DFT results

Crystal & Case & Method & Remark & Activation energy for molecular desorption from the Arrhenius equation at 400 °C [eV] & log₁₀ of the Arrhenius prefactor for desorption of the intact molecule, in s⁻¹, at 400 °C & log10(k_des/s⁻¹) for molecular desorption at 250 °C & log10(k_des/s⁻¹) for molecular desorption at 400 °C & log10(k_des/s⁻¹) for molecular desorption at 550 °C \\
\hline
bare TiN(100) slab & MoCl5 adsorbed on a full inhibitor layer of hexanethiol (bound by HexSH → C6H13S* + ½ H2; 5.6 per nm²), less one molecule per cell,, A = 1.78 nm² per cell & transition-state theory on r2SCAN+rVV10 & not checked against measurements; the adsorbed precursor is ionized, so this holds only at about one per cell; with estimated vibrations & 1.08 & 16.8 & 6.4 & 8.7 & 10.2 \\